crystal & space group & case & functional & result \\
\hline
C2 Hf1 Nb1 & No. 166 & (11-20) plane strained biaxially by +3%, remaining dimensions unchanged & PET-OMat-S (machine-learned potential) & strain energy per atom 38.53 meV/atom; average in-plane normal stress (+ tensile, − compressive) 16.25 GPa \\
AgC2N3 & Pnma & -3% uniaxial strain along [001] & r2SCAN meta-GGA & strain energy per atom 0.515 meV/atom; applied uniaxial stress (σ > 0 for tension) -0.354 GPa \\
Be5 Pt1 & No. 216 & [001]–[110] shear strain: +1.12% & r2SCAN meta-GGA & strain energy per atom 0.586 meV/atom; stress in shear 1.898 GPa \\
Hg1 Te1 & No. 216 & uniaxially strained by +2% along [111] & optPBE-vdW & strain energy per atom 1.890 meV/atom; applied uniaxial stress (σ > 0 for tension) 0.847 GPa \\